{"compound": "gas-phase reaction Hf(CH3)2Cp2 + cyclo[NHSiH2NHSiH2] → Hf(NHSiH2NHSiH2(cyclo[CHCHCHCHCH]))(CH3)2Cp", "system": "second reactant: a molecular model of a silazane ring of two Si; surface modeled: silicon nitride", "method": "transition-state theory with Eckart tunneling on PBE0-D3(BJ)//ωB97X-D3(BJ)", "remark": "not checked against measurements; another of the model's groups binds in the highest saddle, which may lie too low; a structure keeps a stray imaginary mode; part of the path wasn't followed, so the barrier may be higher", "log10 of the rate constant in cm³ molecule⁻¹ s⁻¹ (100 °C, high-pressure limit)": -27.2, "log10 of the rate constant in cm³ molecule⁻¹ s⁻¹ (200 °C, high-pressure limit)": -24.9, "log10 of the rate constant in cm³ molecule⁻¹ s⁻¹ (300 °C, high-pressure limit)": -23.4, "log10 of the rate constant in cm³ molecule⁻¹ s⁻¹ (400 °C, high-pressure limit)": -22.3}
{"compound": "electron-impact dissociative attachment of COF₂ gas forming FCO and F⁻", "method": "CCSD(T)//ωB97X-D3(BJ)", "remark": "not checked against measurements", "thermochemical threshold energy at 0 K [eV]": 1.83}